DFT-PBEsol predicts that orthorhombic RbCeGa8 (Cmmm) has an energy to lift an f electron into the empty bands, in the Hubbard-I limit of 2.5 eV.